DFT results

Crystal & Space group & Functional & Remark & Piezoelectric stress coefficient e31 [C m⁻²] & Piezoelectric stress coefficient e32 [C m⁻²] & Piezoelectric stress coefficient e33 [C m⁻²] & Piezoelectric stress coefficient e35 [C m⁻²] \\
\hline
Sn(BF4)F & #9 & r²SCAN+rVV10 and r²SCAN & signs depend on the cell's orientation & -0.30 & -0.03 & 0.10 & -0.05 \\